DFT-r2SCAN predicts that Mg3Pd12Sn (P4/mmm) has an average net Bader charge per Mg atom of 1.62 e, an average net Bader charge per Pd atom of -0.48 e and an average net Bader charge per Sn atom of 0.90 e. DFT-r2SCAN predicts that Nb5Ti (Cmmm, No. 65) has a formation energy from the elements of 0.02 eV per atom.